| compound | system | theory | remark | typical distance from Ca to the nearest Ca [Å] | typical distance from Ca to the nearest Al [Å] | typical distance from Al to the nearest Al [Å] |
|---|---|---|---|---|---|---|
| amorphous solid Al4Ca | quenched from the melt | PBEsol | a learned potential made the glass | 3.71 | 3.06 | 2.64 |